crystal  case  theory  remark  result
gaseous In(hmds)  name: (bis(trimethylsilyl)amido)indium  binary-encounter-Bethe (BEB) theory on G0W0 levels//ωB97X-D3(BJ)  not checked against measurements  total electron-impact ionization cross section at 10 eV 0.607 Å²; total electron-impact ionization cross section at 12 eV 2.01 Å²; total electron-impact ionization cross section at 15 eV 5.75 Å²; total electron-impact ionization cross section at 20 eV 13.7 Å²; total electron-impact ionization cross section at 30 eV 24.2 Å²; total electron-impact ionization cross section at 50 eV 32.2 Å²
gaseous S(NHMe)(NEtMe)  name: (ethylmethylamido)(methylamido)sulfur  binary-encounter-Bethe (BEB) theory on Hartree-Fock orbitals with an ωB97M-V threshold  not checked against measurements  total electron-impact ionization cross section at 10 eV 0.401 Å²; total electron-impact ionization cross section at 12 eV 1.19 Å²; total electron-impact ionization cross section at 15 eV 2.73 Å²; total electron-impact ionization cross section at 20 eV 6.56 Å²; total electron-impact ionization cross section at 30 eV 12.5 Å²; total electron-impact ionization cross section at 50 eV 17.6 Å²
gaseous MoCl4Br  name: bromotetrachloromolybdenum  binary-encounter-Bethe (BEB) theory on G0W0 levels//ωB97X-D3(BJ)  not checked against measurements  total electron-impact ionization cross section at 10 eV 0.0306 Å²; total electron-impact ionization cross section at 12 eV 0.653 Å²; total electron-impact ionization cross section at 15 eV 3.69 Å²; total electron-impact ionization cross section at 20 eV 9.53 Å²; total electron-impact ionization cross section at 30 eV 16.7 Å²; total electron-impact ionization cross section at 50 eV 22.0 Å²
gaseous IrF(NH2)  name: amidofluoroiridium  binary-encounter-Bethe (BEB) theory on G0W0 levels//ωB97X-D3(BJ)  not checked against measurements; a ground state's spin is unsure  total electron-impact ionization cross section at 10 eV 0.225 Å²; total electron-impact ionization cross section at 12 eV 0.993 Å²; total electron-impact ionization cross section at 15 eV 2.27 Å²; total electron-impact ionization cross section at 20 eV 4.46 Å²; total electron-impact ionization cross section at 30 eV 7.47 Å²; total electron-impact ionization cross section at 50 eV 9.97 Å²
gaseous MgCp(vinyl)  name: (cyclopentadienyl)(vinyl)magnesium  binary-encounter-Bethe (BEB) theory on G0W0 levels//ωB97X-D3(BJ)  not checked against measurements  total electron-impact ionization cross section at 10 eV 0.520 Å²; total electron-impact ionization cross section at 12 eV 1.93 Å²; total electron-impact ionization cross section at 15 eV 4.33 Å²; total electron-impact ionization cross section at 20 eV 8.79 Å²; total electron-impact ionization cross section at 30 eV 15.0 Å²; total electron-impact ionization cross section at 50 eV 19.6 Å²
gaseous TaF3Cl  name: chlorotrifluorotantalum  binary-encounter-Bethe (BEB) theory on G0W0 levels//ωB97X-D3(BJ)  not checked against measurements  total electron-impact ionization cross section at 10 eV 0.110 Å²; total electron-impact ionization cross section at 12 eV 0.263 Å²; total electron-impact ionization cross section at 15 eV 0.855 Å²; total electron-impact ionization cross section at 20 eV 2.89 Å²; total electron-impact ionization cross section at 30 eV 6.25 Å²; total electron-impact ionization cross section at 50 eV 9.37 Å²
gaseous P(OEt)  name: ethoxophosphorus  binary-encounter-Bethe (BEB) theory on G0W0 levels//ωB97X-D3(BJ)  not checked against measurements  total electron-impact ionization cross section at 10 eV 0.329 Å²; total electron-impact ionization cross section at 12 eV 0.782 Å²; total electron-impact ionization cross section at 15 eV 1.85 Å²; total electron-impact ionization cross section at 20 eV 4.23 Å²; total electron-impact ionization cross section at 30 eV 7.72 Å²; total electron-impact ionization cross section at 50 eV 10.5 Å²
gaseous AgS  name: silver monosulfide  binary-encounter-Bethe (BEB) theory on G0W0 levels//ωB97X-D3(BJ)  not checked against measurements  total electron-impact ionization cross section at 10 eV 0.456 Å²; total electron-impact ionization cross section at 12 eV 1.42 Å²; total electron-impact ionization cross section at 15 eV 2.96 Å²; total electron-impact ionization cross section at 20 eV 5.23 Å²; total electron-impact ionization cross section at 30 eV 8.05 Å²; total electron-impact ionization cross section at 50 eV 9.94 Å²
gaseous W(O)Me2  name: dimethyloxotungsten  binary-encounter-Bethe (BEB) theory on Hartree-Fock orbitals with an ωB97M-V threshold  not checked against measurements; a ground state's spin is unsure  total electron-impact ionization cross section at 10 eV 0.128 Å²; total electron-impact ionization cross section at 12 eV 0.484 Å²; total electron-impact ionization cross section at 15 eV 1.49 Å²
gaseous SbCl3(NHMe2)  name: trichloro(dimethylamine)antimony  binary-encounter-Bethe (BEB) theory on Hartree-Fock orbitals with an ωB97M-V threshold  not checked against measurements  total electron-impact ionization cross section at 10 eV 0.128 Å²; total electron-impact ionization cross section at 12 eV 0.582 Å²; total electron-impact ionization cross section at 15 eV 2.83 Å²; total electron-impact ionization cross section at 20 eV 7.69 Å²; total electron-impact ionization cross section at 30 eV 14.5 Å²; total electron-impact ionization cross section at 50 eV 20.1 Å²
gaseous Si(GeH3)(NMe2)3  name: tris(dimethylamino)(germyl)silane  binary-encounter-Bethe (BEB) theory on G0W0 levels//ωB97X-D3(BJ)  not checked against measurements  total electron-impact ionization cross section at 10 eV 0.793 Å²; total electron-impact ionization cross section at 12 eV 2.15 Å²; total electron-impact ionization cross section at 15 eV 5.69 Å²; total electron-impact ionization cross section at 20 eV 13.4 Å²; total electron-impact ionization cross section at 30 eV 24.4 Å²; total electron-impact ionization cross section at 50 eV 32.7 Å²
gaseous Se(NH2)(NHtBu)  name: amido(tert-butylamido)selenium  binary-encounter-Bethe (BEB) theory on G0W0 levels//ωB97X-D3(BJ)  not checked against measurements  total electron-impact ionization cross section at 10 eV 0.480 Å²; total electron-impact ionization cross section at 12 eV 1.43 Å²; total electron-impact ionization cross section at 15 eV 3.72 Å²; total electron-impact ionization cross section at 20 eV 8.49 Å²; total electron-impact ionization cross section at 30 eV 15.3 Å²; total electron-impact ionization cross section at 50 eV 20.6 Å²